Within HSE, Ba₆MgAu (No. 139) is found to have a mean density of states in a window of roughly ±0.2 eV centred on EF of 1.116 states/eV per atom.
HgGaBr₄ (No. 2) was studied in PET-OMAD-S+D3(BJ) (machine-learned potential) (remark: without LO-TO splitting), where its top zone-centre optical mode equals 292 cm-1.